Calculated properties

| Compound | System | Method | Remark | Desorption energy of the etch product [eV] |
|---|---|---|---|---|
| Cl-terminated m-HfO<sub>2</sub>(-111) (9.2 Cl nm⁻²) | reaction Hf(OCH3)2* + 2 Cl* → Hf vacancy + HfCl2(OCH3)2(g) at a top Hf atom (originally bonded to 4 O and 3 Cl), surface unit cell of 1.31 nm² | rev-vdW-DF2//r²SCAN+rVV10 | not checked against measurements; includes the strain of a crowded layer; may include a rearrangement of the surface | 1.81 |
| HfF4(100) with one added HfF4 unit | reaction HfCl2* + 2 F* → HfF2Cl2(g) at the added Hf atom (originally bonded to 6 F), 1.52 nm² cell | r²SCAN+rVV10 | not checked against measurements | 1.96 |
| 5-fold site of α-AlF<sub>3</sub>(01-12) | reaction Al(py)2* + 3 F* → Al vacancy + AlF3(py)2(g) (py = pyridine) at a top Al atom (originally bonded to 5 F), surface unit cell of 1.92 nm² | HSE06-D3(BJ)//r²SCAN+rVV10 | not checked against measurements; a state may be metastable | 3.85 |
| fluorinated α-phase Al<sub>2</sub>O<sub>3</sub>(0001) with 10.2 F per square nanometre | reaction Al(NH3)* + 3 F* → Al vacancy + AlF3(NH3)(g) at a top Al atom (originally bonded to 3 F and 3 O), 1.37 nm² supercell with the surface rebuilt | HSE06-D3(BJ)//r²SCAN+rVV10 | not checked against measurements; a state may be metastable; the starting site has a lower form; the surface has many rebuilt forms, and lower ones may exist | 4.97 |